First-principles data

filled β-Mn-type Ni<sub>2</sub>Mo<sub>3</sub>N, C<sub>N</sub>, on 1 of 4 sublattice sites by PBEsol (remark: doubtful: the average over energy may be far from the value at the Fermi level itself, and can even change the other way) => density of states within about 0.4 eV of the Fermi level 0.681 states/eV per atom
Ca2Pt4SnSi3 [P-4m2], neutral Ca vacancy, 30-atom cell by PBEsol => density of states within about 0.4 eV of the Fermi level 0.462 states/eV per atom
ZnCuPt<sub>2</sub> [No. 139], neutral Zn<sub>Pt</sub>, 32-atom supercell by r²SCAN => density of states within about 0.4 eV of the Fermi level 0.338 states/eV per atom
BiAu<sub>4</sub>Pd<sub>3</sub> [No. 139] by EV93 => density of states within about 0.4 eV of the Fermi level 0.442 states/eV per atom
IrNdSi<sub>3</sub> [No. 107] by PBEsol => density of states within about 0.4 eV of the Fermi level 1.291 states/eV per atom, spin polarisation near the Fermi level 77.55 %, largest spin moment on one atom 3.163 μB
W<sub>2</sub>TaCN<sub>2</sub> [No. 156], neutral V<sub>W</sub> (next to 6 N), 24-atom supercell by LAK => density of states within about 0.4 eV of the Fermi level 0.242 states/eV per atom
MgPtP [Pmc21], C substituting for P (site 1 of 2), 1 in 8 by PBEsol => density of states within about 0.4 eV of the Fermi level 0.236 states/eV per atom
WTaS<sub>4</sub> [No. 59] by r2SCAN+D3(BJ)+SOC => density of states within about 0.4 eV of the Fermi level 0.385 states/eV per atom
Al<sub>5</sub>Au<sub>5</sub>Sr<sub>2</sub> [No. 47] by v2-sregTM => density of states within about 0.4 eV of the Fermi level 0.377 states/eV per atom
Pd<sub>26</sub>ZnTa<sub>9</sub> [No. 139] by r²SCAN => density of states within about 0.4 eV of the Fermi level 0.379 states/eV per atom
AlMg<sub>6</sub>O<sub>8</sub> [No. 225], neutral V<sub>O</sub> (6-fold site), 60-atom supercell by r2SCAN+rVV10 => density of states within about 0.4 eV of the Fermi level 0.499 states/eV per atom
CuO [No. 131], Br<sub>O</sub>, on 1 of 16 sublattice sites by HISS => density of states within about 0.4 eV of the Fermi level 0.240 states/eV per atom
AlB2-type ScB<sub>2</sub>, Ru<sub>Sc</sub>, on 1 of 8 sublattice sites by r2SCAN+D3(BJ)-ATM => density of states within about 0.4 eV of the Fermi level 0.194 states/eV per atom
GaNb<sub>2</sub>C MAX phase [No. 194], Cl<sub>C</sub>, on 1 of 8 sublattice sites by LDA => density of states within about 0.4 eV of the Fermi level 0.484 states/eV per atom
karelianite (V<sub>2</sub>O<sub>3</sub>), Mo<sub>V</sub>, on 1 of 16 sublattice sites by PBEsol => density of states within about 0.4 eV of the Fermi level 0.521 states/eV per atom, spin polarisation near the Fermi level 19.58 %, net spin moment of the cell 15.87 μB, largest spin moment on one atom 1.115 μB
paramontroseite VO2 [Pnma], Ru substituting for V, 25% Ru by LAK => density of states within about 0.4 eV of the Fermi level 0.387 states/eV per atom, spin polarisation near the Fermi level 43.84 %, net spin moment of the cell 3.867 μB, largest spin moment on one atom 1.158 μB